Calculated properties

r2SCAN with spin–orbit coupling run on C20H14BN (P2_1) finished: spin-splitting energy ΔE (VB) = 0.00 meV, conduction-band spin splitting = 0.00 meV
DFT (r2SCAN) run on Fe2AsTe3 (Pm) finished: worst-axis ρ0λ = 106 ×10⁻¹⁶ Ω m², spin polarization of the current = 42 %
DFT (r2SCAN) run on PuIr6Si4 (P-6m2) finished: Si 3p orbital occupancy per atom = 2.7, band center ε_3p − EF of occupied Si states = -5.10 eV
DFT (r2SCAN) run on AgZnIn (P4/nmm) (remark: elastically unstable) finished: C11 = 76.2 GPa, C12 = 78.8 GPa, C13 = 61.7 GPa, C33 = 88.4 GPa, C44 = 47.3 GPa, C66 = 47.3 GPa
r2SCAN+rVV10 run on C4H2BrIN2 (Pnma) finished: unsigned quadrupole coupling constant (QCC) of Br = 579 MHz, highest ν_NQR(Br) = 290 MHz
DFT (r2SCAN) run on Ag4ZnAl (Cmmm) finished: mean atomic volume = 16.2 Å3/atom
DFT (r2SCAN) run on ScNb5Mo6 (Immm) finished: worst-axis ρ0λ = 9.19 ×10⁻¹⁶ Ω m²
DFT (r2SCAN) run on K6PaO6 (R-3) finished: O 2p orbital occupancy per atom = 4.9, VBM-referenced center of mass of the occupied O 2p partial DOS = -1.18 eV